1. gaseous NiF(dmamp), name: (1-dimethylamino-2-methyl-2-propoxo)fluoronickel: G0W0@ωB97X-D3(BJ)//ωB97X-D3(BJ) (remark: not checked against measurements) binding energy of occupied level 7 (counted from the highest, with levels of like energy grouped) 10.5 eV, binding energy of occupied level 8 (counted from the highest, with levels of like energy grouped) 10.6 eV, binding energy of occupied level 9 (counted from the highest, with levels of like energy grouped) 10.8 eV, binding energy of occupied level 10 (counted from the highest, with levels of like energy grouped) 11.2 eV, binding energy of occupied level 11 (counted from the highest, with levels of like energy grouped) 11.7 eV, binding energy of occupied level 12 (counted from the highest, with levels of like energy grouped) 11.9 eV